Calculations on a Ga atom (bonded to 5 O; 3.24 Å from the defect) at interstitial H (charge -1; as a hydroxyl; nearest metals In at 2.5 Å, In at 2.7 Å, Ga at 2.9 Å, In at 3.0 Å and Ga at 3.0 Å) in low-density amorphous structure of InGaZnO4 at 5.53 grams per cubic centimetre with LAK on r2SCAN geometries (remark: such values missed their lab check; a learned potential made the glass; it may ionize in a larger cell; metals trap two of the electrons, and in HSE06 such forms are almost never as stable as charge +1; the sign means little, as η is near 1) yield a ⁷¹Ga quadrupolar coupling constant C_Q of 6.0 MHz.